Computed values

Within DFT-HSE06, tetragonal Rb2CaF2I2 [I4/mmm, No. 139] is found to have a computed E_gap of 5.22 eV.
monoclinic HfCr3C2N2 [C2/m, No. 12] was studied in DFT-PBEsol, where its computed E_gap equals 0.00 eV.
Within DFT-PBEsol, triclinic Ag3Te6BrCl2 [P1, No. 1] is found to have a computed E_gap of 0.00 eV.
Within DFT-r2SCAN, FePd2Co2Pt4 [Cm] (on the lattice of FeCu2Co2Pt4) is found to have a computed E_gap of 0.00 eV.
Rb3KCu2Sb2 [Pm] (-3.6% uniaxial strain along [100], other dimensions held) was studied in DFT-HSE06, where its computed E_gap equals 1.80 eV.
Within DFT-r2SCAN, hexagonal TlCuO2 [P6_3/mmc, No. 194] is found to have a computed E_gap of 0.00 eV.
orthorhombic K2Ag2TiSe4 [C222, No. 21] was studied in B3PW91, where its computed E_gap equals 2.63 eV.
rhombohedral SbBSe [R-3m, No. 166] was studied in mBEEF, where its computed E_gap equals 0.00 eV.
Within HSEsol, IrSiP [Pmn21] is found to have a computed E_gap of 0.45 eV.
Within PBEsol+DMFT, trigonal Mn3NbZn8 [P3m1, No. 156] (pressure: 10 GPa) is found to have a computed E_gap of 0.00 eV.
Within DFT-HSE06, monoclinic HfAl2F8 [C2/m, No. 12] ((010) plane strained biaxially by +2%, remaining dimensions unchanged) is found to have a computed E_gap of 4.00 eV.
tetragonal TiW2Al5 [P4/mmm, No. 123] ([110] axis strained by +1%, remaining dimensions unchanged) was studied in DFT-HSE06, where its computed E_gap equals 0.00 eV.
triclinic C14H12Br4 [P-1, No. 2] (pressure: 1 GPa) was studied in r²SCAN+D3(BJ)-ATM, where its computed E_gap equals 2.41 eV.
Within DFT-HSE06, tetragonal Ru2CoNiAl4 [P4/mmm, No. 123] (P4/mmm chemical order, 100% hetero-pairs) is found to have a computed E_gap of 0.00 eV.
Within DFT-HSE06, orthorhombic Al3N2As [Cmc2_1, No. 36] (+0.75% (001) biaxial strain) is found to have a computed E_gap of 2.68 eV.
Within DFT-r2SCAN, tetragonal Ti5Ni4Al [P4/mmm, No. 123] is found to have a computed E_gap of 0.00 eV.
trigonal MgPbSnTe3 [P3m1, No. 156] (-3% strain applied along the [0001] axis) was studied in r²SCANh, where its computed E_gap equals 0.64 eV.
Within rev-vdW-DF2, orthorhombic URuB4 [Cmmm, No. 65] is found to have a computed E_gap of 0.00 eV.
Within DFT (LDA), orthorhombic CaPdIn4 [Cmcm, No. 63] is found to have a computed E_gap of 0.00 eV.
orthorhombic Ag3TeF8 [C222, No. 21] was studied in DFT-r2SCAN, where its computed E_gap equals 0.00 eV.
trigonal CsGeSbCl6 [P312, No. 149] (with the lattice vectors of CsGeSbBr6) was studied in evGW0@PBEsol, where its computed E_gap equals 4.77 eV.
Within DFT-HSE06, W2Mo2STe7 [P3m1] is found to have a computed E_gap of 0.50 eV.
Within DFT-r2SCAN, MnCoNi2 [C2/m] is found to have a computed E_gap of 0.00 eV.
MgMn2O8 [P-3m1] was studied in DD-RSH-CAM, where its computed E_gap equals 4.46 eV.